Computed values

HSE06 ΔSCF on r2SCAN+rVV10 geometries gives a Hf atom (bonded to 4 I, and to 2 O of the surface) of intact adsorbed HfI4 on bare monoclinic HfO2(-111) (coverage 0.76 per nm²) (remark: its lab check passed, but had no case like this; less sure for a transition metal in a compound) a Hf 4f7/2 CLS relative to the substrate component of 0.38 eV.

r2SCAN-D4//ωB97X-D3(BJ) gives the gas-phase dissociative ionization e⁻ + MnCp(CO)(PF3) → MnCp(PF3) + CO⁺ + 2 e⁻ (remark: not checked against measurements; a ground state's spin is unsure) a thermodynamic threshold energy at 0 K of 15.62 eV.

r2SCAN+rVV10 gives perovskite BaTiO3 with 6 Ba replaced by Ca and 6 Ti by Zr in a supercell of 8 formula units (single SQS cell, no applied stress, Cc space group) (remark: not checked against measurements) a proportion of the valence band edge derived from oxygen states of 0.97, a fractional contribution of titanium to the conduction band edge of 0.64, a fractional contribution of zirconium to the conduction band edge of 0.24 and a fractional contribution of oxygen to the conduction band edge of 0.07.

transition-state theory on HSE06-D3(BJ)//r2SCAN+rVV10 predicts that the etch step Cl2(g) → Cl (on a further I) + Cl (on the site's own Ge), with none of the surface's bonds parted, and I-I formed (the first reaction of Cl2 near the Ge-Ge dimer bond of (*Ge)2(*GeI)GeI) on (2×1) Ge(100) with I on every dimer atom, one each (1.28 nm^2 surface supercell) (remark: r2SCAN+rVV10 missed its lab check on barriers; a lower path may exist; another bond may react more easily) has a base-10 logarithm of the forward rate per unoccupied site in s⁻¹, from the gas at 1 Torr, 25 °C of -14.8, a base-10 logarithm of the forward rate per unoccupied site in s⁻¹, from the gas at 1 Torr, 250 °C of -7.7, a base-10 logarithm of the forward rate per unoccupied site in s⁻¹, from the gas at 1 Torr, 600 °C of -3.8, a base-10 logarithm of the forward rate constant in s⁻¹ at 25 °C, with the adsorbed state as the initial state of -8.8, a base-10 logarithm of the forward rate constant in s⁻¹ at 250 °C, with the adsorbed state as the initial state of -0.2 and a base-10 logarithm of the forward rate constant in s⁻¹ at 600 °C, with the adsorbed state as the initial state of 4.4.

rev-vdW-DF2 predicts that the band of the Hf-O stretch of OH bonded to Hf (mixed with the bend of OH bonded to Hf; the 2nd highest in wavenumber of 3 such; one mode per cell) at the reacting site before the step Hf-O-H* + InMe3 → Hf-O-InMe2* + CH4 (earlier: HfCl4 binds at O-H and loses Cl as HCl, then H2O replaces the grafted group's Cl with OH, releasing HCl (three times)) on α-cristobalite SiO2(101) surface with 4.9 single silanol groups per nm² (supercell cross-section 1.6 nm²) (remark: not checked against measurements; less sure, as it couples to atoms that were held) has an IIR per cell (E ⊥ surface) of 1.1 km/mol.

DD-r2SCAN predicts that Be on Ga's site next to a vacancy of N in wurtzite GaN (P63mc) (net spin 1 μB at charge +1 and 0 μB at charge 0) (remark: one charge is never the lowest (negative U)) has a (0/+) donor level above the valence band of 1.18 eV and a (0/+) donor level below the conduction band of 2.51 eV.

r2SCAN predicts that Pt at the Σ11 (113)[1-10] symmetric tilt grain boundary in fcc Rh (one solute atom per 0.84 nm²) (remark: not checked against measurements) has a surface binding energy of the solute relative to a substitutional site in bulk Rh, negative for binding, at the most stable site on either fracture surface of -0.34 eV.

r2SCAN on r2SCAN+rVV10 geometries predicts that a C atom (in C8H24N4Ta; bonded to 3 H and N; one of 8 alike) of the adsorbed product of the step O-H* + Ta(NMe2)5 → O-Ta(NMe2)4* + HNMe2 on TiO2(001) (anatase, hydroxylated, terminal OH at 4.7 nm⁻²) (θ = 0.78 nm⁻²) (remark: the real surface's full reconstruction is left out; the product may have lower forms) has a Bader atomic charge q(C) in the electronic ground state of 0.35 e, a q_Bader(C) with the core hole (hole charge included) of -0.75 e, a change in adsorbate Bader electron population from the ground state to the core-hole state (overestimates electron transfer) of 0.14 and a highest minus lowest initial-state C 1s core-level shift (CLS) among like atoms of 0.51 eV.

transition-state theory on r2SCAN+rVV10 with PBEsol's prefactor gives a single Pt adatom at a B step (with a triangular microfacet) of Zr(0001) (remark: this method missed its lab check on barriers; the slab's magnetism may be an artefact; the prefactor is assumed, and may be tenfold off) a single-path rate of adatom descent at the step via atomic exchange at 25 °C of 49000 s⁻¹, a single-path rate of adatom descent at the step via atomic exchange at 100 °C of 1.7e+06 s⁻¹, a single-path rate of adatom descent at the step via atomic exchange at 250 °C of 9.8e+07 s⁻¹ and a single-path rate of adatom descent at the step via atomic exchange at 400 °C of 9.3e+08 s⁻¹.

HISS gives hydrogen interstitial (H_i) in amorphous In-Hf oxide with In:Hf = 5:1 (realization no. 2 of the 155-atom cell, electron chemical potential at the CBM, atomic reference ½H2) (remark: a learned potential made the glass; the activation energy is too high, to judge by measurements on In-Ga-Zn oxides) a sum of the lowest formation energy and the long-range migration barrier, charge +1 of 0.68 eV.

r2SCAN gives Be(i) diffusion in Mo3Si (Pm-3n) (remark: not checked against measurements) an Em (3D) of 0.09 eV and a transition-state solution energy of Be, highest saddle, vs. elemental bulk Be of 4.65 eV.

r2SCAN gives cleavage fracture on (0001) planes in InGaZnO4 (R3m) (ordered R3m structure (cation ordering), cleaved where atomic planes are 1.96 Å apart, O-terminated versus Ga/O-terminated surfaces) (remark: not checked against measurements; a lower structure may be missing; may depend on the slab's thickness) an ideal work of separation to form two surfaces relaxed with (1×1) periodicity of 3.41 J/m^2.

ωB97M-V/C-PCM//B3LYP-D4 predicts that the aqueous cleavage of the Si-H bond of Si(SiH3)(SnH3)(OH)-H (a cluster model of SiGeSn) by F⁻ (3 further explicit waters, etchant at 1 mol/L, associative path) (remark: this method missed its lab check) has a Gibbs free energy barrier at 25 °C (largest rise from the reactants or any preceding minimum) of 79.6 kJ mol⁻¹ and a log10 k (Eyring, per bond, k in s⁻¹, 25 °C, 1 M etchant) of -1.1.

r2SCAN gives a Ga atom (bonded to 4 O; 2.48 Å from the defect) at interstitial H (charge -1; as a hydroxyl; nearest metals Ga at 2.4 Å, Ga at 2.5 Å, Ga at 2.6 Å, Ga at 2.6 Å and Ga at 2.9 Å) in amorphous Ga2O3 (remark: such values missed their lab check; a learned potential made the glass; metals trap two of the electrons; includes a lasting rearrangement of the glass) a ⁷¹Ga quadrupole coupling C_Q (eQV_zz/h) of 11.9 MHz and an EFG asymmetry parameter η of 0.55.

r2SCAN gives an In atom (bonded to 5 O; to 4 O without the defect; 3.30 Å from the defect) at interstitial H (charge +1; as a hydroxyl; nearest metals Ga at 2.4 Å, Ga at 2.6 Å, In at 2.6 Å, Zn at 2.8 Å and In at 3.3 Å) in a-In–Ga–Zn–O with cation ratio In:Ga:Zn = 1:4:1 (remark: not checked against measurements; a learned potential made the glass; includes a lasting rearrangement of the glass; without the cell's charged background, about 0.2 eV higher per unit of positive charge; with the core hole its sign may differ) an initial-state ΔBE(In 1s) vs. the In mean in the defect-free film of 0.22 eV and an In 1s binding energy shift in the initial-state approximation, relative to the same atom without the defect of 0.01 eV.

ωB97M-V/SMD//B3LYP-D4 with no outer waters predicts that the [Sn(C2H9N2)(OH)(H2O)3]2+ cation in aqueous media (roughly square pyramidal, singlet, ligand bound by 1 amine N, protonated at amine N; ligand, in any protonation state: ethylenediamine) has a HOMO energy of -9.332 eV, a LUMO energy (may be a diffuse state) of 0.607 eV, a continuum solvation energy of -819.9 kJ mol⁻¹ and a dipole moment (origin at the center of mass) of 9.20 D.